Simulation summary

LAK on r²SCAN geometries predicts that an O atom (bonded to 1 In and 3 Zn; 3.86 Å from the defect) at an O vacancy holding one H (charge -1; as H on metal; the missing O was bonded to 1 Ga and 2 Zn; nearest metals Ga at 1.7 Å, Zn at 1.9 Å, Zn at 2.1 Å, Ga at 3.2 Å and Ga at 3.6 Å) in non-crystalline InGaZnO₄ (remark: such values missed their lab check; a learned potential made the glass; it may ionize in a larger cell; metals trap two of the electrons, and in HSE06 such forms are almost never as stable as charge +1) has a quadrupole coupling C_Q of ¹⁷O of -2.40 MHz.